Calculations on Li-doped Cu$_{2}$O (10^18.5 cm⁻³) grown at 1100 °C with an anion share of 0.3 with VASP (PBEsol) yield an acceptor level of 0.145 eV.
With VASP (PBEsol), we obtain for ZnO doped to 10^15.3 cm⁻³ with lithium, grown at 950 °C in 10^0 bar of hydrogen with the anion chemical potential a fraction 1 of the way from the anion-poor to the anion-rich limit, and subsequently annealed at 950 °C (remark: hydrogen from H2 or its compound with the anion, whichever gives it the lower chemical potential) an acceptor level of 0.234 eV.
Calculations on GaN doped to 10^15 cm⁻³ with magnesium, grown at 780 °C in 10^0 bar of hydrogen with the anion chemical potential a fraction 1 of the way from the anion-poor to the anion-rich limit, and subsequently annealed at 780 °C with VASP (PBEsol with hybrid band edges) (remark: hydrogen from H2 or its compound with the anion, whichever gives it the lower chemical potential) yield an acceptor level of 0.529 eV.
With VASP (PBEsol with hybrid band edges), we obtain for Ga$_{2}$O$_{3}$ doped to 10^16.7 cm⁻³ with magnesium, grown at 1000 °C in 10^−2 bar of hydrogen with the anion chemical potential a fraction 1 of the way from the anion-poor to the anion-rich limit, and subsequently annealed at 700 °C (remark: hydrogen from H2 or its compound with the anion, whichever gives it the lower chemical potential) an acceptor level of 1.14 eV.
With HSE (33% exact exchange) with PBEsol spin-orbit shift, we obtain for GaSb doped to 10^20.1 cm⁻³ with zinc, grown at 700 °C in 10^−1 bar of hydrogen with the anion chemical potential a fraction 0.8 of the way from the anion-poor to the anion-rich limit, and subsequently annealed at 400 °C an acceptor level of 0.0106 eV.
With HSE06 with charged-cell correction, we obtain for WS$_{2}$ doped to 10^20.23 cm⁻³ with tantalum, grown at 900 °C in 10^−3.5 bar of hydrogen with the anion chemical potential a fraction 0.3 of the way from the anion-poor to the anion-rich limit, and subsequently annealed at 425 °C (remark: hydrogen from H2 or its compound with the anion, whichever gives it the lower chemical potential) an acceptor level of 0.189 eV.
Calculations on CuScO$_{2}$:Mg (N_Mg = 10^20.7 cm⁻³, T$_{growth}$ = 1100 °C, anion share = 0, Cu share = 1) with VASP (PBEsol with hybrid band edges) yield an acceptor level of 0.256 eV.
With HSE06 with charged-cell correction, we obtain for Ta-doped WSe$_{2}$ (10^20.7 cm⁻³) grown at 1100 °C with an anion share of 0.55 an acceptor level of 0.151 eV.
Calculations on 4H-SiC, doped with 10^20 cm⁻³ Al, grown at 2000 °C with anion share 1 with HSE06 with charged-cell correction yield an acceptor level of 0.213 eV.
Calculations on GeO$_{2}$ doped to 10^15 cm⁻³ with gallium, grown at 800 °C in 10^−0.3 bar of hydrogen with the anion chemical potential a fraction 1 of the way from the anion-poor to the anion-rich limit, and subsequently annealed at 430 °C with HSE (33% exact exchange) with charged-cell correction (remark: hydrogen from H2 or its compound with the anion, whichever gives it the lower chemical potential) yield an acceptor level of 0.682 eV.
With HSE (33% exact exchange) with PBEsol spin-orbit shift, we obtain for As-doped ZnTe (10^20 cm⁻³) grown at 1000 °C with an anion share of 0.4 an acceptor level of 0.0481 eV.
With HSE (33% exact exchange) with charged-cell correction, we obtain for Be-doped InP (10^16.5 cm⁻³) grown at 1000 °C with an anion share of 0.93 an acceptor level of 0.0331 eV.
Calculations on Ge, doped with 10^20 cm⁻³ Ga, grown at 850 °C with HSE (25% exact exchange in Si, 33% in Ge) yield an acceptor level of 0.00983 eV.
With HSE (33% exact exchange) with charged-cell correction, we obtain for GaAs doped to 10^17.44 cm⁻³ with zinc, grown at 600 °C in 10^−4 bar of hydrogen with the anion chemical potential a fraction 0.4 of the way from the anion-poor to the anion-rich limit, and subsequently annealed at 600 °C an acceptor level of 0.0236 eV.
With HSE (33% exact exchange) with PBEsol spin-orbit shift, we obtain for InAs with 47% GaAs, doped with 10^19.3 cm⁻³ Zn, grown at 600 °C with anion share 0.9 and 10^−1 bar of hydrogen, annealed at 400 °C an acceptor level of 0.0198 eV.
With VASP (PBEsol with hybrid band edges), we obtain for a cubic AlN crystal with 10^16.5 magnesium atoms per cubic centimeter, grown at 650 °C and anion share 1 in a hydrogen ambient of 10^0 bar and subsequently heat-treated at 650 °C (remark: hydrogen from H2 or its compound with the anion, whichever gives it the lower chemical potential) an acceptor level of 0.444 eV.